DFT-LDA gives C₁₀H₁₀Br₂CdN₆O₂ (P1̄) a computed bandgap of 1.98 eV. LC-ωPBE predicts that Li₆Pb₄TaNbN₈ (C2) has an onset energy of strong light absorption (abs. coeff. 10/μm) of 7.388 eV, a reflectivity at 589 nm of 14.47 %, a n(589 nm) of 2.228, an Im(ñ) at 589 nm of 0.000, a n(193 nm) of 2.738 and an Im(ñ) at 193 nm of 0.000. hybrid DFT (HSE06) predicts that MnBSbO (Pmc21) (on the lattice of MnBAsO) has a maximum site-projected spin moment of 3.979 Bohr magnetons. DFT (PBEsol) predicts that Hg₂Sn₂AsSb₃ (Cm) has a DOS within ~0.4 eV of EF of 0.177 states/eV per atom and an energy relative to the C2 ordering of 23.24 meV atom⁻¹.